Calculated properties

Compound & Case & Method & Remark & Overall reaction energy, separated reactants to separated products [eV] \\
\hline
OH-terminated amorphous SiO2 (4.1 OH nm⁻²) & reaction O-[C4H12NSi]* + MoF6 → O-MoF5* + [C4H12NSi]F at a full inhibitor layer of bis(dimethylamino)dimethylsilane (bound by SiMe2(NMe2)2 + H* → SiC4H12N* + C2H7N; 2.1 per nm²), in-plane cell area 1.45 nm² & rev-vdW-DF2//r2SCAN+rVV10 & not checked against measurements; its electronic state is in doubt; one patch of a glass that a learned potential made; the slab has a lower form & 0.08 \\